Computed values

polar orthorhombic ZrO2 (space group 29) with cation-site Pb at 9.38% and compensating O vacancies on 4.69% of the O sublattice (stress-free, one quasi-random Zr29Pb3O61 cell, uniform polarization reversal with oxygen crossing the cation planes, through Pbcm) was studied in HSE06 on r²SCAN+rVV10 geometries, where its computed band gap (at the transition state) equals 3.86 eV. an As dangling bond with one As, one Ga and one In back-bond near the Al2O3/As-terminated In0.5Ga0.5As(001) interface (1.3 Å into the In0.5Ga0.5As from interface 1, the upper As-terminated (001) face of In0.5Ga0.5As against Al2O3, total charge 0, reaction: As• + H2 → As-H + H) was studied in HSE06 + transition-state theory with a kT/h prefactor (remark: one path at one site in one model; the dangling bond's spin starts on another atom; the released atom ends up bonded, not free; the reactants have a lower arrangement; not checked against measurements), where its log10 of the zero-point-corrected forward rate per second (at 125 °C) equals 2.1 and its log10 of the zero-point-corrected forward rate per second (at 400 °C) equals 6.7. a pair of neutral As atoms in vacuum (lowest electronic state found, relative to the separate atoms) was studied in scalar-relativistic PBE0 (remark: not checked against measurements), where its interaction energy (0.6 Å apart) equals 973.2 eV, its interaction energy (0.7 Å apart) equals 555.4 eV, its interaction energy (0.8 Å apart) equals 314.7 eV, its interaction energy (0.9 Å apart) equals 187.2 eV, its interaction energy (1 Å apart) equals 115.9 eV and its interaction energy (1.1 Å apart) equals 73.31 eV. Within PBEsol, Be/O co-substituted wurtzite GaN (2.08% of cation sites Be, 2.08% of anion sites O) (stress-free, one quasi-random Ga47BeN47O cell) (remark: not checked against measurements) is found to have a static permittivity perpendicular to c (at fixed strain) of 10.33 and a static permittivity along c (at fixed strain) of 11.23. Within ωB97M-V//ωB97X-D3(BJ), gaseous ReH4⁺ (triplet, cation of: rhenium tetrahydride) (remark: the singlet is spin-contaminated, so the true gap is probably about twice this) is found to have an electronic energy of the singlet relative to the triplet of 0.47 eV. Within transition-state theory on ωB97M-V//PBE0-D3(BJ), the gas-phase reaction PH2(SMe) → PH + MeSH (remark: not checked against measurements; the saddle lies below the separated products; the products need a change of spin) is found to have a log10 of the high-pressure rate constant in s⁻¹ (200 °C) of -11.5, a log10 of the high-pressure rate constant in s⁻¹ (300 °C) of -7.1 and a log10 of the high-pressure rate constant in s⁻¹ (400 °C) of -4.0. Within a collision-limit estimate on ωB97M(2)//PBE0-D3(BJ), the gas-phase reaction Ta(iPr)Cl4 → TaCl4 + iPr (remark: not checked against measurements) is found to have a log10 of an upper bound on the high-pressure rate constant in s⁻¹ (200 °C) of -3.4, a log10 of an upper bound on the high-pressure rate constant in s⁻¹ (300 °C) of 0.6 and a log10 of an upper bound on the high-pressure rate constant in s⁻¹ (400 °C) of 3.3. Within ωB97M-V//r²SCAN+rVV10, SiH(NMe2)3 adsorbed on bare AlN(10-10) (coverage 1.08 per nm², intact) (remark: not checked against measurements; at best metastable, as a reacted form is lower in r2SCAN+rVV10) is found to have an adsorption energy (negative if bound) of -2.78 eV.